First-principles data

With HSE06 ΔSCF on r2SCAN geometries, we obtain for Si on Y's site in cubic Y2O3 in Ia-3 (charge +1, on the Y site with 6 O at 2.25 to 2.33 Å, atom: Y with 6 O at 2.20 to 2.68 Å, 4.0 Å from the defect) (remark: such values missed their lab check, which had only other elements) a core-level Y 3d binding-energy shift (relative to the same site in the perfect crystal) of 0.65 eV and a core-level Y 3d binding-energy shift (relative to the mean over Y's sites in the perfect crystal) of 0.63 eV.